First-principles data

crystal; symmetry; case; functional; remark; result
ScBi2AlO6; P21/c; Pb substituting for Bi, 1 in 8; DFT (PBEsol); -; "net spin magnetisation per cell 0.947 Bohr magnetons; largest local magnetic moment (spin contribution) 0.141 Bohr magnetons"
tetragonal BaTiO3; P4mm; Mg substituting for Ti, 12.5% Mg; DD-r2SCANH; doubtful; "net spin magnetisation per cell 0.500 Bohr magnetons; largest local magnetic moment (spin contribution) 0.085 Bohr magnetons"
Sr3Ga3Ge2TaO14; P321; neutral Ge vacancy defect, cell size N_atoms = 46; r2SCAN meta-GGA; -; "net spin magnetisation per cell 2 Bohr magnetons; largest local magnetic moment (spin contribution) 0.983 Bohr magnetons"
Cd2Hg2ZnS5; I-4m2; As on the S site (next to 2 Hg and 2 Zn), doped with 20% arsenic; r2SCAN+D4; doubtful; "net spin magnetisation per cell 0.295 Bohr magnetons; largest local magnetic moment (spin contribution) 0.134 Bohr magnetons"
InAlPSb; Pmm2; neutral In vacancy (site 1 of 3), 24-atom cell; vdW-DF-C09; doubtful; "net spin magnetisation per cell 0.008 Bohr magnetons; largest local magnetic moment (spin contribution) 0.003 Bohr magnetons"
Cs2MoOBr5; I4mm; S on the O site, 1 of 4 replaced; r2SCAN+rVV10; -; "net spin magnetisation per cell 4 Bohr magnetons; largest local magnetic moment (spin contribution) 0.781 Bohr magnetons"
CuTi2Te4; I41/amd; Hf on the Ti site, 1 of 8 replaced; HSE12s; doubtful: the cells may be in different spin or electronic states, so their differences needn't come from the stated change; "net spin magnetisation per cell 4.774 Bohr magnetons; largest local magnetic moment (spin contribution) 0.978 Bohr magnetons"
Al2B4N5As; R3; Ge substituting for Al (site 2 of 2), 1 in 8; DFT (PBEsol); doubtful: the moment doesn't fit the electron count, so bands are partly filled on this k-mesh; "net spin magnetisation per cell 0.558 Bohr magnetons; largest local magnetic moment (spin contribution) 0.023 Bohr magnetons"
Hf4SnS3Se7; P3m1; Nb on the Hf site (site 2 of 4), 1 of 12 replaced; r2SCAN+rVV10; -; "net spin magnetisation per cell 1 Bohr magnetons; largest local magnetic moment (spin contribution) 0.634 Bohr magnetons"
ZrVO4; C2/m; F substituting for O (site 2 of 4), 4.17% F; DFT (PBEsol); -; "net spin magnetisation per cell 7 Bohr magnetons; largest local magnetic moment (spin contribution) 1.346 Bohr magnetons"
KBrF4; I4/mcm; neutral F vacancy, 24-atom cell; PBEsol+SOC; -; "net spin magnetisation per cell 0.992 Bohr magnetons; largest local magnetic moment (spin contribution) 0.409 Bohr magnetons; maximum on-site orbital magnetic moment (absolute value) 0.017 Bohr magnetons"
BaPd2S4; P21/m; Sb substituting for S (next to 1 S), 1 in 16; vdW-DF2; -; "net spin magnetisation per cell 1 Bohr magnetons; largest local magnetic moment (spin contribution) 0.503 Bohr magnetons"